Ti3TaAl2C2 [P3m1], Ag substituting for Ti (site 2 of 3), 1 in 12 | PBEsol | mean density of states in a window of roughly ±0.4 eV centred on E$_F$: 0.500 states/eV per atom
B2 ScIr [Pm$\bar{3}$m, cubic], (110)-oriented surface, 11.3 Å thick film | r2SCAN | surface energy σ: 2.00 J/m²
TaNbC$_2$ [P$\bar{1}$, triclinic], neutral C vacancy (site 3 of 5), relative to the pure elements, supercell of 32 atoms | HSE06 (remark: doubtful: it includes the strain energy of another functional's geometry) | defect formation energy: 0.57 eV
In$_2$NAs [Pmc2$_1$, orthorhombic], neutral In vacancy (site 1 of 2), 32-atom host supercell | PBEsol | mean density of states in a window of roughly ±0.4 eV centred on E$_F$: 0.295 states/eV per atom
Na5H4F [R-3m], neutral H vacancy (site 2 of 2), 40-atom cell, from the pure elements | r²SCAN+rVV10 | defect formation energy: 1.34 eV
V$_6$FeIr [Pm$\bar{3}$, cubic], neutral N interstitial, 32-atom host supercell | LDA | mean density of states in a window of roughly ±0.4 eV centred on E$_F$: 0.847 states/eV per atom
FeIr$_2$ [C2/m, monoclinic], (100)-oriented surface, 14.0 Å thick film | HSE12s (remark: not the ground state; doubtful) | work function: 4.77 eV
MgRu$_2$Sn$_2$ [P4/mbm, tetragonal], (100)-oriented surface, 11.2 Å thick film | r2SCAN | work function: 4.40 eV